We ran PBE+D3(BJ) on W4S7Se in Pm and found that its lattice parameter along the a axis is 5.485 Å, its b-axis length is 3.168 Å, its c-axis lattice parameter is 12.23 Å and its conventional unit cell angle β is 90.02 deg. When a neutral missing Te atom (next to 1 Sn and 2 Zr) in a sheet of SnTe4Zr (36-atom cell) is calculated with PBE, the out-of-plane distance between the outermost atoms is 4.045 Å, the average outward breathing displacement of the defect's nearest neighbours is 0.620 Å and the displacement d_max of the most displaced host atom is 0.698 Å. We ran HSE06@PBE on the (100) surface of Al2AsInP2 in Imm2, orthorhombic (8.0 Å film) and found that its E_vac − E_VBM is 5.9 eV. When AlInNSb in R3m, rhombohedral is calculated with TPSS (remark: doubtful), the density of states within about 0.4 eV of the Fermi energy is 0.226 states/eV per atom.